Calculated properties

[PBEsol+DMFT] Co₃Si (space group I4/mmm), (100) surface plane, film 3.5 angstroms in thickness: largest screened d-shell local moment in the paramagnetic phase = 1.585 μ_B, largest equal-time local magnetic moment of any d shell = 1.833 μ_B
[vdW-DF-cx] MnFe₃Co₂ (space group Cmmm), (010) surface plane, film 17.9 angstroms in thickness (remark: doubtful: it includes the strain energy of another functional's geometry): surface formation energy = 2.91 J m⁻²